Computed values

formula, symmetry, functional, remark, energy of mixing from V2MoO8 and Nb2MoO8 in the Cm structure [meV/atom]
NbVMoO8, Cm, r2SCAN+rVV10, doubtful: it includes the strain energy of another functional's geometry, 6.798